Simulation summary

Helium in an interstitial position in MAX-phase V2GaC was studied in r2SCAN, where its Eb of one added He atom equals -3.80 eV, its lattice volume expansion due to a single helium interstitial equals 9.1 Å3 and its ΔM_tot of the cell on adding one He atom equals 0.70 μ_B.
Helium in an interstitial position in monoclinic Fe7Ni3 (C2/m) was studied in r2SCAN, where its Eb of one added He atom equals -4.12 eV, its lattice volume expansion due to a single helium interstitial equals 8.5 Å3 and its ΔM_tot of the cell on adding one He atom equals -0.40 μ_B.